Computed values

formula & symmetry & system & method & E$_{vac}$ − E$_{CBM}$ [eV] & lab value \\
\hline
K$_{4}$P$_{2}$O$_{7}$(10-10) slab & P6$_{3}$/mmc & terminated by 2 K (out of K$_{2}$P$_{2}$O) over 2 O, P$_{2}$O (out of K$_{2}$P$_{2}$O) and 4 O, from the bulk band edges & hybrid DFT (HSE06) & 0.42 & - \\
manganese aluminum fluoride MnAlF$_{5}$ & Cmcm & (0 0 1) face, terminated by half a plane of AlF over 2 F, from the bulk band edges & hybrid DFT (HSE06) & 3.77 & - \\
sodium iron zirconium fluoride NaFeZr$_{2}$F$_{11}$ & C2/m & (1 1 -1) face, terminated by F over F and Zr, from the bulk band edges & r²SCAN+U & 3.02 & - \\
Y2CoRuO6 & P21/c & (010) surface, ending in 2 O over Y, from the bulk band edges & r²SCAN+U & 4.20 & - \\
calcite-type ScBO$_{3}$(01-12) slab & R-3c & terminated by half a plane of O over half a plane of BO, half a plane of O and Sc, from the bulk band edges & DFT (r2SCAN) & 3.54 & - \\
calcium chromium hafnium oxide Ca$_{2}$CrHfO$_{6}$ & P2$_{1}$/c & (0 0 1) face, terminated by 2 O over CrHf, from the bulk band edges & hybrid DFT (HSE06) & 4.55 & - \\
MgAl2O4 & Cmcm & (001) surface, ending in O over Al, from the bulk band edges & hybrid DFT (HSE06) & 1.13 & - \\
SiC(10-10) slab & P6$_{3}$mc & terminated by SiC (out of Si$_{5}$C$_{5}$) over Si$_{4}$C$_{4}$ (out of Si$_{5}$C$_{5}$) and Si$_{6}$C$_{6}$, from the bulk band edges & hybrid DFT (HSE06) & 3.31 & SiC (6H, P63mc): electron affinity 3.45 eV \\